DFT results

When gaseous AgCl (name: silver monochloride) is calculated with ωB97X-D3(BJ), the stockholder (Hirshfeld) charge on Ag is 0.43 e and the stockholder (Hirshfeld) charge on Cl is -0.43 e. We ran ωB97X-D3(BJ) on gaseous AgF2⁻ (singlet, anion of: silver difluoride) and found that its stockholder (Hirshfeld) charge on Ag is 0.11 e and its Hirshfeld partial charge on each fluorine atom is -0.56 e. We ran ωB97X-D3(BJ) on gaseous AgI⁻ (doublet, anion of: silver monoiodide) and found that its stockholder (Hirshfeld) charge on Ag is -0.39 e, its stockholder (Hirshfeld) charge on I is -0.61 e, its Hirshfeld spin population on the Ag atom is 0.90 and its Hirshfeld spin population on the I atom is 0.10.